First-principles data

GGA-PBE predicts that HgSnNP in P3m1, No. 156 has a formation energy of 0.49 eV per atom.
vdW-DF-C09 predicts that Cs₃Sn₂PbBr₉ (cesium tin lead bromide) in P3̄m1, No. 164 has a formation energy of -1.73 eV per atom.
GGA-PBEsol predicts that Co2NiCl5Br in Cm (remark: doubtful: it includes the strain energy of another functional's geometry) has a formation energy of -0.58 eV per atom.
LAK predicts that In₂Al₂AsSb₃ in Amm2, No. 38 has a formation energy of -0.30 eV per atom.
GGA-PBEsol gives SnGeSi₁₈ in Cm, No. 8 a formation energy of 0.04 eV per atom.
PET-OMat-S (machine-learned potential) predicts that CSi₇ in Cm, No. 8 has a formation energy of 0.14 eV per atom.
PET-OMat-S (machine-learned potential) predicts that Sc₂InN₃ (scandium indium nitride) in P3̄m1, No. 164 has a formation energy of -1.20 eV per atom.
GGA-PBEsol gives the Y-Sc-Tl compound Y₂ScTl₉ in P3̄m1, No. 164 a formation energy of -0.26 eV per atom.
GGA-PBE predicts that LiVO₃ (lithium vanadium oxide) in C2/c, No. 15 has a formation energy of -2.36 eV per atom.
PBE+SOC gives Hf4CN3 in Cmmm (remark: doubtful: it includes the strain energy of another functional's geometry) a formation energy of -1.53 eV per atom.
RPBE predicts that RuCoSi₂ (ruthenium cobalt silicide) in P4/mmm, No. 123 (remark: doubtful: it includes the strain energy of another functional's geometry) has a formation energy of -0.42 eV per atom.
SevenNet-0 (machine-learned potential) gives CdMg₃Zn₂Se₆ (cadmium magnesium zinc selenide) in P3m1, No. 156 a formation energy of -0.96 eV per atom.
PBE+D3(BJ) predicts that W₂Mo₂S₂Te₅Se in Pm, No. 6 has a formation energy of -0.39 eV per atom.
r²SCAN gives ilmenite ZnSnO₃ (remark: doubtful: it includes the strain energy of another functional's geometry) a formation energy of -1.71 eV per atom.
LDA gives scotlandite (PbSO₃) (remark: doubtful: it includes the strain energy of another functional's geometry) a formation energy of -1.66 eV per atom. Measurements on PbSO3 (phase not stated) find a formation enthalpy of -669.9 kJ/mol (298 K).
SevenNet-l3i5 (machine-learned potential) gives SrCaPb₂O₆ (strontium calcium lead oxide) in I4̄2m, No. 121 a formation energy of -1.67 eV per atom.